rearranged form of fluorinated α-Al2O3(1-102), with terminal F and bridging F, after replacing 4.9 O per nm² by 2 F each, 1.22 nm² slab cell by r2SCAN+rVV10 (remark: a rebuilt layer, which a real surface needn't reach) → mean Bader charge on the unmodified surface, lifted Al bonded to 3 added F 2.62 e, mean Bader charge of lifted surface Al bonded to 3 F from the added atoms, after modification 2.65 e, mean length of the intact back bonds to F before the modification (lifted surface Al bonded to 3 F of the added atoms) 1.814 Å, mean length of the intact back bonds to F after the modification (lifted surface Al bonded to 3 F of the added atoms) 1.892 Å
initially bare GaAs(110), after adsorbing 8.9 Br per nm², 1.35 nm² cell by r2SCAN+rVV10 (remark: a rebuilt layer, which a real surface needn't reach) → mean Bader charge on the unmodified surface, lifted As bonded to 1 added Br -0.63 e, mean Bader charge of lifted surface As bonded to 1 Br from the added atoms, after modification 0.40 e
initially bare Si0.5Ge0.5(100)-p(2×2) with buckled dimers after adsorption of 13.1 Br per nm², 1.23 nm² slab cell by r2SCAN+rVV10 (remark: a rebuilt layer, which a real surface needn't reach; one random arrangement of the alloy) → mean net atomic charge (Bader) before modification, surface Ge that gains 1 added Br neighbors 0.06 e, mean length of the intact back bonds to Ge, Si before the modification (surface Ge bonded to 1 Br of the added atoms) 2.510 Å, mean length of the intact back bonds to Ge, Si after the modification (surface Ge bonded to 1 Br of the added atoms) 2.504 Å
rearranged F,NH-containing a-Si3N4 surface after adsorption of 6.9 HF molecules per nm², 1.16 nm² slab cell by r2SCAN+rVV10 (remark: a rebuilt layer, which a real surface needn't reach; one patch of a glass that a learned potential made) → mean net atomic charge (Bader) before modification, surface Si that gains 1 added F neighbors 3.23 e, avg. Bader partial charge, surface Si carrying 1 added F, after modification 3.28 e, d_bb(Si–N), mean over intact back bonds, before modification, surface Si bonded to 1 added F 1.716 angstrom, mean d(Si–N) of intact back bonds, post-modification, surface Si with 1 added F 1.712 angstrom
Cl-adsorbed Ta(110) (θ = 6.5 Cl/nm², initially adsorbate-free surface), 0.92 nm² slab cell by r2SCAN+rVV10 → mean net atomic charge (Bader) before modification, surface Ta that gains 2 added Cl neighbors -0.12 e, avg. Bader partial charge, surface Ta carrying 2 added Cl, after modification 0.30 e, initial mean bond distance to back-bonded Ta neighbors, intact bonds, for surface Ta that takes up 2 added Cl 2.825 angstrom, average backbond length to Ta after the modification for surface Ta bound to 2 of the added Cl (intact backbonds only) 2.858 angstrom
SrO-ended tetragonal SrTiO3(001) after HBr adsorption at 7.4 per nm² on the bare surface, 1.21 nm² slab cell by r2SCAN+rVV10 (remark: a rebuilt layer, which a real surface needn't reach) → mean net atomic charge (Bader) before modification, surface Sr that gains 1 added Br neighbors 1.61 e, avg. Bader partial charge, surface Sr carrying 1 added Br, after modification 1.64 e, d_bb(Sr–O), mean over intact back bonds, before modification, surface Sr bonded to 1 added Br 2.677 angstrom, mean d(Sr–O) of intact back bonds, post-modification, surface Sr with 1 added Br 2.696 angstrom
initially bare Ag(111), after adsorbing 3.5 O per nm², 0.86 nm² cell by r2SCAN+rVV10 → mean net atomic charge (Bader) before modification, surface Ag that gains 1 added O neighbors -0.02 e, avg. Bader partial charge, surface Ag carrying 1 added O, after modification 0.23 e, initial mean bond distance to back-bonded Ag neighbors, intact bonds, for surface Ag that takes up 1 added O 2.881 angstrom, average backbond length to Ag after the modification for surface Ag bound to 1 of the added O (intact backbonds only) 2.888 angstrom
amorphous InGaZnO4 with OH (rearranged, 5.2 HCl adsorbed per nm²), 1.16 nm² slab cell by r2SCAN+rVV10 (remark: a rebuilt layer, which a real surface needn't reach; one patch of a glass that a learned potential made) → mean net atomic charge (Bader) before modification, surface O that gains 1 added H neighbors -1.30 e, avg. Bader partial charge, surface O carrying 1 added H, after modification -1.28 e, mean length of the intact back bonds to Ga, In, Zn before the modification (surface O bonded to 1 H of the added atoms) 1.917 Å, mean length of the intact back bonds to Ga, In, Zn after the modification (surface O bonded to 1 H of the added atoms) 1.980 Å